Simulation summary

Crystal  Space group  Case  Method  Surface formation energy [J/m2]
CoThSi  I4₁md  (101) face  r2SCAN+rVV10  1.87